DFT results

Ga2Al3O8 (space group C2/m, No. 12), P_O (site 1 of 3), 1 in 16
functional: DFT (LDA)
remark: doubtful: it includes the strain energy of another functional's geometry
ΔE_sub: 5.7 eV

TiTaIr2Co4 (space group P4mm), Ru substituting for Ir, 1 in 8
functional: vdW-DF2
remark: doubtful: it includes the strain energy of another functional's geometry
ΔE_sub: 0.6 eV